Computed values

r²SCAN+rVV10 predicts that monoclinic Cs8TlPb8Br23 (001) (#8) (remark: perhaps lowered by a distortion) has a surface formation energy of 0.21 J/m^2.
r²SCAN+rVV10 gives cubic Nb3Al2C (221) (#213) a surface formation energy of 2.68 J/m^2.
r²SCAN predicts that monoclinic Sm4Re3Al5 (100) (#11) has a surface formation energy of 1.47 J/m^2.
r²SCAN+rVV10 gives the (0001) surface of Al2Te3 (P-3m1) a surface formation energy of 0.11 J/m^2.
r²SCAN predicts that tetragonal Y3SiN4F (101) (#140) has a surface formation energy of 1.35 J/m^2.
r²SCAN gives orthorhombic HfZr3N (021) (#31) a surface formation energy of 1.94 J/m^2.
r²SCAN predicts that tetragonal Cu6NbO8 (100) (#97) has a surface formation energy of 0.50 J/m^2.
r²SCAN predicts that the (101) surface of EuNi2As2 (P4/nmm) has a surface formation energy of 1.00 J/m^2.
r²SCAN predicts that tetragonal V3WRe4OsAl (105) (#139) has a surface formation energy of 3.56 J/m^2.
r²SCAN gives tetragonal Ga2GeS (211) (#122) a surface formation energy of 0.70 J/m^2.
r²SCAN+D4 predicts that the (10-12) surface of CuI (P-3m1) has a surface formation energy of 0.17 J/m^2.
r²SCAN+rVV10 predicts that the (210) surface of Cu2BeSiTe4 (Pc) (remark: may be polar) has a surface formation energy of 0.54 J/m^2.
r²SCAN gives trigonal MgAg6Al2 (01-13) (#164) a surface formation energy of 0.77 J/m^2.
r²SCAN+U+rVV10 gives triclinic Cu9O10 (-121) (#2) a surface formation energy of 1.17 J/m^2.
r²SCAN+rVV10 predicts that tetragonal Na3W10Si16 (001) (#139) has a surface formation energy of 0.33 J/m^2.
r²SCAN predicts that trigonal SrMgSbI (01-13) (#156) has a surface formation energy of 0.29 J/m^2.